DFT results

We ran r²SCAN+U on Sr4NiO5 (Pmmn, orthorhombic) and found that its calculated bandgap is 1.25 eV.